DFT results

vdW-DF2 gives NH3 adsorbed on bare Ru(0001) (coverage 0.99 per nm², intact) a shortest bond from adsorbate N to surface Ru of 2.29 Å.